{"compound": "Si", "system": "defect pair of a substitutional indium atom and a silicon interstitial, charge 0, spin 1/2, about Cs symmetry, nucleus: Si with 4 Si at 2.35 to 2.37 Å, 2.8 Å from the atom with the most spin", "method": "hybrid DFT (HSE06)", "remark": "probably depends on the cell's size", "net spin on the atom (in its Voronoi cell) [electrons]": 0.011, "net s spin on the atom (in its PAW sphere) [electrons]": 0.009, "net p spin on the atom (in its PAW sphere) [electrons]": -0.001, "net d spin on the atom (in its PAW sphere) [electrons]": 0.001}